DFT results

| Formula | Symmetry | Theory | Remark | net spin moment [μB per atom] |
|---|---|---|---|---|
| W₂Li₂P₃Cl | R3̄m | r2SCAN | - | 0.00 |
| Pd₁₄Co₃Rb₂ | R3̄m | r2SCAN | - | 0.53 |
| Li5AlS4 | P21/m | r2SCAN+rVV10 | - | 0.00 |
| Na4CoO4 | Cmcm | r2SCAN+U | - | 0.00 |
| molybdenum(IV) chloride | Immm | r2SCAN+rVV10 | - | 0.20 |
| lead manganite | R3 | r2SCAN+U | - | 0.60 |
| Mn₂CoCs₂S₄ | I4̄2d | r2SCAN | the magnetic order is undecided | 0.78 |
| Sr₅Si₃ | I4/mcm | PBE | - | 0.00 |
| scheelite-type barium tungsten oxide | I4₁/a | HSE06 | - | 0.00 |
| HfLu₂BaO₆ | R3 | HSE06 | - | 0.00 |
| GaBe₃Ta₂ | P6₃/mmc | r2SCAN | - | 0.00 |
| manganic hydroxide | P2₁2₁2₁ | r2SCAN+U+rVV10 | - | 0.57 |